{"formula": "K4HI3", "sg": "Pm-3m", "xc": "DFT-PBEsol", "remark": "doubtful: the cell and its end members may not have kept one structure", "ΔE_mix vs. Fm-3m KI and Fm-3m KH [meV atom⁻¹]": 71.84}
{"formula": "CdZnS2", "sg": "P-4m2", "case": "+2.4% biaxial strain in the (001) plane, other dimensions held", "xc": "Stillinger-Weber (force field)", "lowest ω_opt(Γ) (< 0 if imaginary) [cm^-1]": 124.4}